Calculated properties

Task: estimate the ωB97M-V/SMD//B3LYP-D4 result for Ge–H bond oxidation in GeH₃-H by aqueous H₂O₂ (3 extra explicit waters, c(etchant) = 1 mol/L, oxidation in one step) (remark: this method missed its lab check; the change with temperature is unreliable; B3LYP-D4 and ωB97M-V disagree, so the saddle may be misplaced; probably too high, as this functional overestimates saddles with a long O-O bond; ωB97M-V's barriers for Ge and SiGe are far above those from measured etch rates).
Answer: Gibbs free energy barrier at 80 °C (largest rise from the reactants or any preceding minimum) 177.2 kJ mol⁻¹ and lg(k/s⁻¹) per bond from Eyring theory at 80 °C and c(etchant) = 1 mol/L -13.3

Task: estimate the ωB97M-V/SMD//B3LYP-D4 result for the aqueous SiH₂(OH)-GeH₃ + F⁻ reaction (Si–Ge cleavage, SiGe cluster model) (3 additional explicit H₂O, etchant at 1 mol L⁻¹, associative reaction path) (remark: this method missed its lab check; the change with temperature is unreliable; rough, as its top isn't a saddle; ωB97M-V's barriers for Ge and SiGe are far above those from measured etch rates).
Answer: Gibbs free energy barrier at 80 °C (largest rise from the reactants or any preceding minimum) 57.1 kJ mol⁻¹ and lg(k/s⁻¹) per bond from Eyring theory at 80 °C and c(etchant) = 1 mol/L 4.4

Task: estimate the ωB97M-V/SMD//B3LYP-D4 result for the oxidation of the Ge-Ge bond in the SiGe cluster model Ge(SiH₃)₂(OH)-GeH₃ by aqueous H₂O₂ (3 extra explicit waters, c(etchant) = 1 mol/L, oxidation in one step) (remark: this method missed its lab check; the change with temperature is unreliable; B3LYP-D4 and ωB97M-V disagree, so the saddle may be misplaced; probably too high, as this functional overestimates saddles with a long O-O bond; ωB97M-V's barriers for Ge and SiGe are far above those from measured etch rates).
Answer: Gibbs free energy barrier at 80 °C (largest rise from the reactants or any preceding minimum) 174.2 kJ mol⁻¹ and lg(k/s⁻¹) per bond from Eyring theory at 80 °C and c(etchant) = 1 mol/L -12.9

Q: What does ωB97M-V/SMD//B3LYP-D4 give for the aqueous cleavage of the B-O bond of [B(OH)2F-OSiH3]⁻ (a cluster model of borosilicate glass) by water (3 further explicit waters, in pure water, dissociative path) (remark: this method missed its lab check; the change with temperature is unreliable)?
A: The Gibbs free energy barrier at 80 °C (largest rise from the reactants or any preceding minimum) is 73.0 kJ mol⁻¹, the log10 of the Eyring rate constant per bond (s⁻¹) in pure water at 80 °C is 2.1, the Gibbs free energy barrier at 160 °C (largest rise from the reactants or any preceding minimum) is 85.6 kJ mol⁻¹ and the log10 of the Eyring rate constant per bond (s⁻¹) in pure water at 160 °C is 2.6.

Task: estimate the ωB97M-V/SMD//B3LYP-D4 result for neutral Al–O bond hydrolysis in Al(OH)F(H₂O)–OAl(OH)₂(H₂O) (Al₂O₃ cluster model) in water (pure-water hydrolysis, 3 explicit water molecules added) (remark: this method missed its lab check; the change with temperature is unreliable; the metal has fewer neighbors than in many solids, so may react far more easily than its film; the metal may hold too few waters; ωB97M-V's barriers on metals are below measured ones; forms with a further bridge, which can be much lower, were left out).
Answer: Gibbs free energy barrier at 80 °C (largest rise from the reactants or any preceding minimum) 38.7 kJ mol⁻¹, log10 of the Eyring rate constant per bond (s⁻¹) in pure water at 80 °C 7.1, Gibbs free energy barrier at 160 °C (largest rise from the reactants or any preceding minimum) 47.1 kJ mol⁻¹ and log10 of the Eyring rate constant per bond (s⁻¹) in pure water at 160 °C 7.3

Task: estimate the ωB97M-V/SMD//B3LYP-D4 result for the H₂PO₄⁻-induced splitting of the Si–N bond of the water-solvated silicon nitride cluster Si(NHSiH₃)₂(OH)-NHSiH₃ (3 additional explicit H₂O, etchant at 1 mol L⁻¹, associative reaction path) (remark: this method missed its lab check; the change with temperature is unreliable; ωB97M-V's Si-N barriers are far below those from measured etch rates).
Answer: Gibbs free energy barrier at 80 °C (largest rise from the reactants or any preceding minimum) 64.9 kJ mol⁻¹, lg(k/s⁻¹) per bond from Eyring theory at 80 °C and c(etchant) = 1 mol/L 3.3, Gibbs free energy barrier at 160 °C (largest rise from the reactants or any preceding minimum) 81.7 kJ mol⁻¹ and lg(k/s⁻¹) per bond from Eyring theory at 160 °C and c(etchant) = 1 mol/L 3.1

Task: estimate the ωB97M-V/SMD//B3LYP-D4 result for the aqueous cleavage of the Si-O bond of Si(OH)2-O in the ring Si(OH)2O(Si(OH)2O) (a cluster model of strained SiO2) by HF2⁻ (3 additional explicit H₂O, etchant at 1 mol L⁻¹, associative reaction path) (remark: this method missed its lab check; the change with temperature is unreliable).
Answer: Gibbs free energy barrier at 80 °C (largest rise from the reactants or any preceding minimum) 23.0 kJ mol⁻¹ and lg(k/s⁻¹) per bond from Eyring theory at 80 °C and c(etchant) = 1 mol/L 9.5

Q: What does ωB97M-V/SMD//B3LYP-D4 give for the aqueous oxidation of the Si-Si bond of Si(OH)3-SiH3 (a cluster model of silicon) by H2O2 (2 further explicit waters, etchant at 1 mol/L, multistep oxidation) (remark: this method missed its lab check; the change with temperature is unreliable)?
A: The Gibbs free energy barrier at 80 °C (largest rise from the reactants or any preceding minimum) is 105.2 kJ mol⁻¹ and the lg(k/s⁻¹) per bond from Eyring theory at 80 °C and c(etchant) = 1 mol/L is -2.7.

Task: estimate the ωB97M-V/SMD//B3LYP-D4 result for OH⁻ attack on a Ga(OH)₂(H₂O)-PH₂ cluster representing GaP with Ga–P bond rupture in aqueous medium (1 further explicit water, etchant at 1 mol/L, hydrolysis) (remark: this method missed its lab check; the change with temperature is unreliable; the metal has fewer neighbors than in many solids, so may react far more easily than its film; the metal may hold too few waters; with so few waters the separated reactants lie too high, so the etchant seems too reactive; ωB97M-V's barriers on metals are below measured ones).
Answer: Gibbs free energy barrier at 80 °C (largest rise from the reactants or any preceding minimum) 100.3 kJ mol⁻¹ and lg(k/s⁻¹) per bond from Eyring theory at 80 °C and c(etchant) = 1 mol/L -2.0

Task: estimate the ωB97M-V/SMD//B3LYP-D4 result for the reaction in water in which HF, acting with acetic acid, cleaves the Si–O bond of a Si(OH)₃-OSiH₃ cluster used to model SiO₂ (with 3 extra water molecules treated explicitly, 1 mol L⁻¹ preassembled etchant, via an associative pathway) (remark: this method missed its lab check; the change with temperature is unreliable).
Answer: Gibbs free energy barrier at 80 °C (largest rise from the reactants or any preceding minimum) 57.8 kJ mol⁻¹ and log₁₀(k_TST/s⁻¹) per bond (80 °C, [preassociated etchant] = 1 M) 4.3

Task: estimate the ωB97M-V/SMD//B3LYP-D4 result for the Ge-Ge bond-breaking attack of HF₂⁻(aq) on the GeH(OH)₂-GeH₃ cluster model of germanium (3 additional explicit H₂O, etchant at 1 mol L⁻¹, associative reaction path) (remark: this method missed its lab check; the change with temperature is unreliable; ωB97M-V's barriers for Ge and SiGe are far above those from measured etch rates).
Answer: Gibbs free energy barrier at 80 °C (largest rise from the reactants or any preceding minimum) 131.5 kJ mol⁻¹ and lg(k/s⁻¹) per bond from Eyring theory at 80 °C and c(etchant) = 1 mol/L -6.6

Task: estimate the ωB97M-V/SMD//B3LYP-D4 result for the cleavage of the Si-N bond in SiH₃-NHSiH₃ (a model cluster for hydrogen-rich silicon nitride or polysilazane) by aqueous H₃PO₄ (microsolvated by 3 additional H2O, c(etchant) = 1 mol/L, direct path without an adduct) (remark: this method missed its lab check; the change with temperature is unreliable; ωB97M-V's Si-N barriers are far below those from measured etch rates).
Answer: Gibbs free energy barrier at 80 °C (largest rise from the reactants or any preceding minimum) 66.3 kJ mol⁻¹, lg(k/s⁻¹) per bond from Eyring theory at 80 °C and c(etchant) = 1 mol/L 3.1, Gibbs free energy barrier at 160 °C (largest rise from the reactants or any preceding minimum) 82.5 kJ mol⁻¹ and lg(k/s⁻¹) per bond from Eyring theory at 160 °C and c(etchant) = 1 mol/L 3.0

Task: estimate the ωB97M-V/SMD//B3LYP-D4 result for the aqueous cleavage of the Ge-Ge bond of Ge(GeH3)(OH)2-GeH3 (a cluster model of germanium) by HF with acetic acid (3 further explicit waters, etchant at 1 mol/L, its parts already together, associative path) (remark: this method missed its lab check; the change with temperature is unreliable; ωB97M-V's barriers for Ge and SiGe are far above those from measured etch rates).
Answer: Gibbs free energy barrier at 80 °C (largest rise from the reactants or any preceding minimum) 137.4 kJ mol⁻¹ and log₁₀(k_TST/s⁻¹) per bond (80 °C, [preassociated etchant] = 1 M) -7.5

Task: estimate the ωB97M-V/SMD//B3LYP-D4 result for the aqueous oxidation of the Si-Ge bond of SiH2(OH)-GeH3 (a cluster model of SiGe) by HO2⁻ (3 further explicit waters, etchant at 1 mol/L, multistep oxidation) (remark: this method missed its lab check; the change with temperature is unreliable; ωB97M-V's barriers for Ge and SiGe are far above those from measured etch rates).
Answer: Gibbs free energy barrier at 80 °C (largest rise from the reactants or any preceding minimum) 34.5 kJ mol⁻¹ and lg(k/s⁻¹) per bond from Eyring theory at 80 °C and c(etchant) = 1 mol/L 7.8

Task: estimate the ωB97M-V/SMD//B3LYP-D4 result for the aqueous cleavage of the Ge-Te bond of GeH2(OH)-TeGeH3 (a cluster model of GeTe) by HCl (3 further explicit waters, etchant at 1 mol/L, its parts already together, direct path with no adduct) (remark: this method missed its lab check; the change with temperature is unreliable).
Answer: Gibbs free energy barrier at 80 °C (largest rise from the reactants or any preceding minimum) 66.2 kJ mol⁻¹ and log₁₀(k_TST/s⁻¹) per bond (80 °C, [preassociated etchant] = 1 M) 3.1

Q: What does ωB97M-V/SMD//B3LYP-D4 give for Si-O bond breaking by F⁻ in the water-solvated Si(CH₃)(OH)₂-OSiH₃ cluster model of a low-dielectric-constant organosilicate (3 additional explicit H₂O, etchant at 1 mol L⁻¹, associative reaction path) (remark: this method missed its lab check; the change with temperature is unreliable)?
A: The Gibbs free energy barrier at 80 °C (largest rise from the reactants or any preceding minimum) is 75.9 kJ mol⁻¹ and the lg(k/s⁻¹) per bond from Eyring theory at 80 °C and c(etchant) = 1 mol/L is 1.6.

Q: What does ωB97M-V/SMD//B3LYP-D4 give for the ethylenediamine-assisted reaction Si(OSiH₃)₂F-OSiH₃ + H2O (aq, Si-O cleavage, SiO₂ cluster model) (3 additional explicit H₂O, etchant at 1 mol L⁻¹, associative reaction path) (remark: this method missed its lab check; the change with temperature is unreliable)?
A: The Gibbs free energy barrier at 80 °C (largest rise from the reactants or any preceding minimum) is 51.0 kJ mol⁻¹ and the lg(k/s⁻¹) per bond from Eyring theory at 80 °C and c(etchant) = 1 mol/L is 5.3.

Q: What does ωB97M-V/SMD//B3LYP-D4 give for the aqueous cleavage of the Zr-O bond of Zr(OH)3-OSi(OH)3 (a cluster model of a silicate of Zr) by HF2⁻ (3 further explicit waters, etchant at 1 mol/L, a path on which the metal first binds the new group) (remark: this method missed its lab check; the change with temperature is unreliable; the metal has fewer neighbors than in many solids, so may react far more easily than its film; the metal may hold too few waters; ωB97M-V's barriers on metals are below measured ones; forms with a further bridge, which can be much lower, were left out)?
A: The Gibbs free energy barrier at 80 °C (largest rise from the reactants or any preceding minimum) is 55.6 kJ mol⁻¹ and the lg(k/s⁻¹) per bond from Eyring theory at 80 °C and c(etchant) = 1 mol/L is 4.6.

Q: What does ωB97M-V/SMD//B3LYP-D4 give for the aqueous cleavage of the Al-N bond of [Al(OH)3-NH2]⁻ (a cluster model of AlN in an alkali) by HF with H3O⁺ (microsolvated by 3 additional H2O, c(preassociated etchant) = 1 mol/L, entering ligand first adds to the metal center) (remark: this method missed its lab check; the change with temperature is unreliable; the metal has fewer neighbors than in many solids, so may react far more easily than its film; the metal may hold too few waters; ωB97M-V's barriers on metals are below measured ones)?
A: The Gibbs free energy barrier at 80 °C (largest rise from the reactants or any preceding minimum) is 27.2 kJ mol⁻¹ and the log₁₀(k_TST/s⁻¹) per bond (80 °C, [preassociated etchant] = 1 M) is 8.8.

Q: What does ωB97M-V/SMD//B3LYP-D4 give for the aqueous cleavage of the B-O bond of BF2-OSi(OH)3 (a cluster model of borosilicate glass) by acid hydrolysis with H3O⁺ (3 further explicit waters, etchant at 1 mol/L, associative path) (remark: this method missed its lab check; the change with temperature is unreliable; rough, as its top isn't a saddle; a lower path may exist; probably too high, as the hydronium must stay beside the bond)?
A: The Gibbs free energy barrier at 80 °C (largest rise from the reactants or any preceding minimum) is 56.4 kJ mol⁻¹, the lg(k/s⁻¹) per bond from Eyring theory at 80 °C and c(etchant) = 1 mol/L is 4.5, the Gibbs free energy barrier at 160 °C (largest rise from the reactants or any preceding minimum) is 72.1 kJ mol⁻¹ and the lg(k/s⁻¹) per bond from Eyring theory at 160 °C and c(etchant) = 1 mol/L is 4.3.

Task: estimate the ωB97M-V/SMD//B3LYP-D4 result for the aqueous cleavage of the Si-O bond of Si(SiH3)3-OH (a cluster model of silicon) by HF2⁻ (3 further explicit waters, etchant at 1 mol/L, associative path) (remark: this method missed its lab check; the change with temperature is unreliable).
Answer: Gibbs free energy barrier at 80 °C (largest rise from the reactants or any preceding minimum) 63.9 kJ mol⁻¹ and lg(k/s⁻¹) per bond from Eyring theory at 80 °C and c(etchant) = 1 mol/L 3.4

Task: estimate the ωB97M-V/SMD//B3LYP-D4 result for the aqueous oxidation of the Si-C bond of Si(OH)3-CH2SiH3 (a cluster model of SiC or SiCO) by peracetic acid (3 further explicit waters, etchant at 1 mol/L, multistep oxidation) (remark: this method missed its lab check; the change with temperature is unreliable; probably too high, as this functional overestimates saddles with a long O-O bond).
Answer: Gibbs free energy barrier at 80 °C (largest rise from the reactants or any preceding minimum) 167.1 kJ mol⁻¹ and lg(k/s⁻¹) per bond from Eyring theory at 80 °C and c(etchant) = 1 mol/L -11.8

Task: estimate the ωB97M-V/SMD//B3LYP-D4 result for F⁻-promoted Si–O bond hydrolysis of the SiO₂ cluster model Si(OSiH₃)(OH)₂-OSiH₃ in water (3 additional explicit H₂O, etchant at 1 mol L⁻¹, associative reaction path) (remark: this method missed its lab check; the change with temperature is unreliable).
Answer: Gibbs free energy barrier at 80 °C (largest rise from the reactants or any preceding minimum) 81.7 kJ mol⁻¹ and lg(k/s⁻¹) per bond from Eyring theory at 80 °C and c(etchant) = 1 mol/L 0.8

Q: What does ωB97M-V/SMD//B3LYP-D4 give for the aqueous-phase peroxyacetic acid oxidation of the Si-H bond in a SiH(GeH₃)₂-H cluster representing SiGe (3 extra explicit waters, c(etchant) = 1 mol/L, oxidation in one step) (remark: this method missed its lab check; the change with temperature is unreliable; B3LYP-D4 and ωB97M-V disagree, so the saddle may be misplaced; probably too high, as this functional overestimates saddles with a long O-O bond)?
A: The Gibbs free energy barrier at 80 °C (largest rise from the reactants or any preceding minimum) is 153.8 kJ mol⁻¹ and the lg(k/s⁻¹) per bond from Eyring theory at 80 °C and c(etchant) = 1 mol/L is -9.9.